## C3TiV3 (space group R3m), +3% isotropic strain within the (0001) plane
PBEsol results
calculated band gap: 0.00 eV

## Mn2Rh3Ge (space group P63/mmc), on the lattice of Mn2Co3Ge
HSE12s results
calculated band gap: 0.00 eV

## InAl4N2As3 (space group R3m)
LDA results
calculated band gap: 0.00 eV

## Al6As3GaN4 (space group R3m)
PBEsol results
calculated band gap: 0.00 eV

## SeSn3Te2 (space group Pmmn), lattice parameters set to Ge3SeTe2 values
PBEsol results
calculated band gap: 0.00 eV

## Ge2NiPd (space group P2_1/m), -2.4% strain applied along the [001] axis
HISS results
calculated band gap: 0.00 eV

## Zr2Ta3NbN2 (space group P4mm), -1.6% biaxial strain in the (001) plane
r2SCAN results
calculated band gap: 0.00 eV

## FrNa2LiCu2P2 (space group C2/m), at 1 GPa
HSE06 results
calculated band gap: 1.22 eV

## LuO2P2YZn2 (space group P2/m)
LDA results
calculated band gap: 0.92 eV

## ordered Ba0.25Ca0.75S (space group P4/mmm)
r2SCAN results
calculated band gap: 2.60 eV

## MgZnSe2 (space group P3m1)
GW (G0W0 from PBE) results
calculated band gap: 2.88 eV

## C26H12Cl4GaSe14 (space group P21/m), on the lattice of C26H12Cl4GaS14
PBEsol+D3(BJ) results
calculated band gap: 0.00 eV

## Na5NpO6 (space group C2/m)
DD-RSH-CAM results
calculated band gap: 5.62 eV

## CFe2LaSi2Y (space group Cm), uniaxial ε_[010] = +2.4%, ε⊥ = 0
HSE03 results
calculated band gap: 0.00 eV

## Zn2OS (space group Pmmn)
r2SCAN results
calculated band gap: 1.63 eV
lab value: ZnO0.5S0.5 (alloy): band gap = 2.6 eV (film)

## HgIn4SSb4 (space group R3m)
r2SCAN results
calculated band gap: 0.00 eV

## ZnHgS2 (space group P21/m)
rev-vdW-DF2 results
calculated band gap: 0.70 eV

## HfOTi3 (space group Pm-3m)
HSE06 results
calculated band gap: 0.00 eV

## Pb5SSe4SnTe (space group Cm)
HSE06 results
calculated band gap: 0.45 eV

## ZnSiP2 (zinc silicon phosphide) (space group Pna2_1), -1.5% strain applied along the [100] axis
HSE06 results
calculated band gap: 2.06 eV
lab value: unstrained ZnSiP2 (I-42d): band gap = 2.14 eV (124 K, pseudodirect or indirect, weak, E perpendicular to c, possibly defect-related, absorption)

## ordered In0.4Ga0.6As (space group Imm2), +3% isotropic strain within the (001) plane
revPBE0 results
calculated band gap: 0.96 eV
lab value: In0.4Ga0.6As (alloy, F-43m): band gap = 0.9 eV (polycrystal, direct, n-type, extrapolated to 0 K, optical absorption)

## B3Mn2 (space group P6_3/mmc)
HSE06 results
calculated band gap: 0.00 eV

## Al4NP2Sb (space group P3m1)
HSE06 results
calculated band gap: 0.00 eV

## BaCrLi2O4 (space group I-42m), ↑↓↑↓ spin order
r2SCAN results
calculated band gap: 1.83 eV

## Cl4Li2Mn (space group I-42m), 120-degree spiral spin configuration
HSE06 results
calculated band gap: 5.95 eV

## Cs3F6Y (space group Fm-3m)
HSE06 results
calculated band gap: 7.84 eV

## O11Sc2Si4 (space group P-1)
r²SCAN+D3(BJ) results
calculated band gap: 4.73 eV

## In3Sb2As (space group I4/mmm), +1.6% uniaxial strain along [110], other dimensions held
MS-PBEl results
calculated band gap: 0.00 eV

## Gd3NbO7 (space group C2221)
HSE06 results
calculated band gap: 4.16 eV

## CIF3 (trifluoroiodomethane) (space group Cmc2_1), -1.5% isotropic strain within the (010) plane
TASK results
calculated band gap: 4.46 eV

## AlBi2O6Ru (space group R-3m), lattice parameters set to Bi2RuFeO6 values
PBEsol results
calculated band gap: 0.00 eV

## Zr2Si3Ge (space group Amm2), on the lattice of W2Si3Ge
BEEF-vdW results
calculated band gap: 0.00 eV